Computed values

Task: estimate the DFT-LDA result for Pu4SeS3 in Pm-3m.
Answer: cell volume per atom 20.9 Å³ per atom

Task: estimate the OFR2 result for Pt₃Fe₈Pd in P2/m (remark: doubtful: it includes the strain energy of another functional's geometry).
Answer: ΔEf -0.08 eV atom⁻¹

Task: estimate the DFT-LDA result for C₄H₃F₂N in Pbca (under 1 GPa).
Answer: hole effective mass mh* harmonically averaged over directions 2.149 m0

Q: What does r2SCAN meta-GGA give for GaInCu₄Zr₁₀ in Cmmm (under 5 GPa)?
A: The a-axis length is 6.039 Å, the lattice parameter b is 16.23 Å, the c lattice constant is 6.037 Å, the ρ is 7.585 g/cm^3, the average nearest-neighbor distance is 2.847 Å and the minimum distance from Ga to its nearest neighbors is 3.018 Å.

Q: What does r2SCAN meta-GGA give for A15 Mo3Ge in Pm-3n (at 1.5 GPa)?
A: The cell volume per atom is 15.0 Å³ per atom.

Q: What does r2SCAN meta-GGA give for Ba2YFe3O8 in P4/mmm (-0.75% biaxial strain in the (100) plane)?
A: The cell volume per atom is 12.9 Å³ per atom.

Task: estimate the r2SCAN meta-GGA result for Ga₅InAl₂As₇Sb in Pm (uniaxial strain ε = -1% along [001]).
Answer: first-shell Ga bond distance (max.) 2.506 Å and mean strain normal to the load axis 0.204 %

Task: estimate the PET-OMat-S (machine-learned potential) result for AlTa₂Ti₃C₂ in P3m1.
Answer: frequency of the lowest Γ-point optical mode (negative values denote imaginary frequencies) 60.57 1/cm

Q: What does HSE06+D3(BJ) give for C4F12O5Sb2 in C2/c (at 2 GPa)?
A: The calculated electronic band gap is 6.24 eV.

Task: estimate the PET-MAD-S 1.6+D3(BJ) (machine-learned potential) result for Cd₃MgSe₂Te₂ in P3m1.
Answer: bulk modulus B 43 GPa

Q: What does HSE06 hybrid DFT give for cesium hexafluoroiodate(V) in R3̄m (remark: doubtful: two programs disagree under PBEsol)?
A: The lowest photon energy hν with α ≥ 10 μm⁻¹ is 5.294 eV, the real part of the complex refractive index at 193 nm is 0.670 and the imaginary part of the refractive index at 193 nm is 0.007.

Q: What does r2SCAN meta-GGA give for Hg₂CdMg₂Te₅ in C222?
A: The ΔEf is -0.61 eV atom⁻¹.

Q: What does DFT (PBEsol) give for Zr₅Al₁₅La₃O₃₇ in Cc (remark: doubtful: the cell isn't fully relaxed; without LO-TO splitting)?
A: The highest Γ-point phonon frequency is 925 1/cm.

Task: estimate the r2SCAN meta-GGA result for CrCsAs₂S₇ in C2 (remark: not the ground state).
Answer: hole effective mass mh* harmonically averaged over directions 3.931 m0 and highest spin moment of any atom 2.836 μ_B

Task: estimate the MACE-MPA-0 (machine-learned potential) result for ZrRuFeGe in F-43m.
Answer: bulk modulus B 195 GPa

Task: estimate the HSE06 hybrid DFT result for SnTi₂PbO₆ in Amm2 (-1.5% uniaxial deformation along [100], cell otherwise fixed) (remark: doubtful).
Answer: hole effective mass mh* harmonically averaged over directions 0.612 m0

Task: estimate the DFT (PBEsol) result for Pt in Fm-3m.
Answer: bulk modulus B 293 GPa
Experimentally, it has a bulk modulus of 276 GPa (fcc).

Q: What does BEEF-vdW give for Al₂NiSe₄ in C2/m (remark: not the ground state; doubtful)?
A: The DOS within ~0.2 eV of EF is 0.519 states/eV per atom.

Q: What does r2SCAN meta-GGA give for HfRb₄O₄ in I4̄2m?
A: The hole effective mass mh* harmonically averaged over directions is 6.947 m0.

Task: estimate the HSE06 hybrid DFT result for PbS₃ in P2₁/m (under 3 GPa) (remark: doubtful).
Answer: calculated lowest direct bandgap 0.293 eV

Q: What does HSE06 hybrid DFT give for Pd₄Sr₂As₃ in I4̄m2?
A: The calculated electronic band gap is 0.00 eV.

Q: What does DFT (PBEsol) give for Re₂Ba₆N₆O in R3̄ (remark: doubtful)?
A: The DOS within ~0.4 eV of EF is 0.495 states/eV per atom.

Q: What does DFT (PBEsol) give for FeCo3Ni3 in P63/m (-3.6% biaxial strain in the (0001) plane)?
A: The a-axis length is 6.278 Å, the c lattice constant is 4.068 Å, the ρ is 9.773 g/cm^3, the average nearest-neighbor distance is 2.356 Å, the minimum distance from Co to its nearest neighbors is 2.345 Å and the first-shell Co bond distance (max.) is 2.459 Å.

Task: estimate the r²SCAN+rVV10 result for SnSi₃O₆ in R3.
Answer: single-crystal elastic constant C33 50.39 GPa, single-crystal elastic constant C44 6.05 GPa and isotropic Poisson ratio (VRH) 0.293

Task: estimate the DFT (PBEsol) result for a sheet of Sb2S3 (on the lattice of Sb2Se3) (remark: doubtful: it relaxed to a cell whose proportions differ from the given one's by over 8%).
Answer: valence band maximum below the vacuum level 5.47 eV

Task: estimate the vdW-DF3-opt2 result for gold monosulfide in P2₁/c.
Answer: ΔEf -0.11 eV atom⁻¹

Task: estimate the rVV10 result for C₃H₇SbO₂ in P1̄.
Answer: cell volume per atom 11.4 Å³ per atom

Task: estimate the SG4 result for VRbN₂ in Fd3̄m (remark: doubtful).
Answer: average high-frequency dielectric constant 18.38 and zero-frequency electronic refractive index (directional average) 4.287

Task: estimate the DFT (PBEsol) result for RuNb₃ in Cmcm (+2% (001) biaxial strain).
Answer: DOS within ~0.2 eV of EF 0.604 states/eV per atom, strain-induced change in total energy 11.71 meV/atom and ⟨σ∥⟩ (tension positive) 5.928 GPa

Q: What does DFT (PBEsol) give for HfPtCuIn in P42/mmc?
A: The DOS within ~0.4 eV of EF is 0.509 states/eV per atom and the total energy with respect to the F4̄3m-ordered phase is 150.2 meV/atom.

Task: estimate the DFT (PBEsol) result for AuCuCaGeS₄ in C2.
Answer: cell volume per atom 20.3 Å³ per atom

Task: estimate the PET-MAD-S 1.6 (machine-learned potential) result for HfSi₄C₄Sn in Cm.
Answer: cell volume per atom 13.7 Å³ per atom